Calculated properties

At the transition-state theory on r2SCAN+rVV10 level, the etch step (*O)SiF3 + CHF3(g) → *OCHF2 + SiF4(g) (CHF3 breaking the last Si-O back bond; once the site has reacted with 2 HF) on noncrystalline SiO2 surface with 4.1 OH per 100 Å² (four-coordinate Si site, Si-F = 1.56/1.57/1.57 Å and Si-O = 1.60 Å in the initial state, 1.60 Å bond dissociates, 1.45 nm² periodic cell) (remark: this method missed its lab check on barriers; one patch of a glass that a learned potential made; one site of one small amorphous model; the saddle may be that of another motion; the surface is metastable, as it has a lower form) shows a log10 of the reaction rate per free site in s⁻¹ from the gas phase at 1 Torr and 25 °C of -27.1, a log10 of the reaction rate per free site in s⁻¹ from the gas phase at 1 Torr and 250 °C of -14.7, a log10 of the reaction rate per free site in s⁻¹ from the gas phase at 1 Torr and 600 °C of -7.9, a log10 of the rate constant in s⁻¹ for reaction from the adsorbed state at 25 °C of -21.6, a log10 of the rate constant in s⁻¹ for reaction from the adsorbed state at 250 °C of -7.0 and a log10 of the rate constant in s⁻¹ for reaction from the adsorbed state at 600 °C of 0.8.
At the transition-state theory on rev-vdW-DF2//r2SCAN+rVV10 level, the etch step (*Ge)3GeBr + H(g) → (*Ge)2GeHBr + *Ge• (H• breaking the Ge-Ge back bond) on Br-terminated Ge(111) (one Br per surface Ge atom) (in-plane cell area of 1.25 nm²) (remark: r2SCAN+rVV10 missed its lab check on barriers; a lower path may exist; for an etchant aimed at that atom, though a free one may go elsewhere; semilocal DFT tends to lower or remove radicals' barriers; the saddle may be that of another motion) shows a log10 of the reaction rate per free site in s⁻¹ from the gas phase at 1 Torr and 25 °C of 3.0, a log10 of the reaction rate per free site in s⁻¹ from the gas phase at 1 Torr and 250 °C of 4.0 and a log10 of the reaction rate per free site in s⁻¹ from the gas phase at 1 Torr and 600 °C of 4.5.